Simulation summary

crystal & symmetry & system & method & remark & result \\
\hline
(0001)-oriented rhombohedral HoNaSe2 surface & R-3m & terminated by half a plane of Na, with Se beneath & r²SCAN+rVV10 & - & Na surface-atom displacement along the outward normal, referenced to the slab center -0.43 Å \\
corundum-type Ga2O3 & - & O(i) & HSE & - & ZPL energy for electron capture by the +1 charge state 3.29 eV; lattice relaxation energy for electron capture by the +1 charge state 1.55 eV; mean phonon energy of the q → q − 1 electron-capture transition with q = +1 91 meV; HR factor S, lower limit (e⁻ capture, charge state +1) 17.0; classical ΔEb for nonradiative electron capture at charge +1 0.48 eV; vertical emission energy for radiative electron capture by the +1 state 1.74 eV \\
Sr2Cr0.25Al0.75TaO6 & Fm-3m & random alloy & r²SCAN+U & - & volume 11.9 Å^3/atom \\
cubic AuAg3SeS & I2_13 & Au(Ag), 12b (0.86 0 0.25), allowed μi giving the lowest defect E_form & r²SCAN with HSE06 band edges & - & formation energy (EF = Eg/2) 0.44 eV \\
orthorhombic perovskite ZrCaS3 & - & Zr(i) & r²SCAN with HSE06 band edges & further charges may be stable & FWHM at 300 K of the luminescence from hole capture by a centre of charge +3 0.39 eV \\
triclinic SnTiCa2Si2O10 & P-1 & F(O), 2i Wyckoff site with reduced coordinates (0.27, 0.39, 0.6) & r²SCAN with HSE06 band edges & further charges may be stable & FWHM at 300 K of the luminescence from hole capture by a centre of charge 0 0.71 eV \\
edgarbaileyite (Hg6Si2O7) & - & Cl(O), 8j, frac. coords. 0.19 0.18 0.26, atomic μ fixed by the host's decomposition phases & r²SCAN with HSE06 band edges & - & formation energy (charge +1, Fermi level at VBM) 1.20 eV; formation energy (charge 0, Fermi level at VBM) 3.10 eV; formation energy (charge -1, Fermi level at VBM) 4.78 eV \\
(110)-oriented B1 BaTe surface & - & terminated by half a plane of BaTe, with BaTe beneath & r²SCAN+rVV10 & - & Ba surface-atom displacement along the outward normal, referenced to the slab center -0.22 Å; Te surface-atom displacement along the outward normal, referenced to the slab center -0.06 Å \\
La3ZnAlS7 & P63 & Zr on La's site & HSE & - & trap level Et − Ev (+/0) 2.24 eV; trap depth Ec − Et (+/0) 1.07 eV \\
Fe0.5Rh0.5Ga3 & P4_2/mnm & statistically disordered mixed crystal & r²SCAN & - & formation enthalpy -0.28 eV/atom \\
tetragonal ScGeSbO6 & P4_2nm & Zr(Sc), in the growth environment that most promotes this defect & r²SCAN with HSE06 band edges & further charges may be stable & formation energy (charge +1, Fermi level at VBM) -1.93 eV; formation energy (charge -1, Fermi level at VBM) 5.35 eV \\
Li2ZrF6 & P-31m & (10-10) surface, ending in LiF2 over ZrF2, from the bulk band edges & HSE & - & valence band maximum below the vacuum level 10.49 eV \\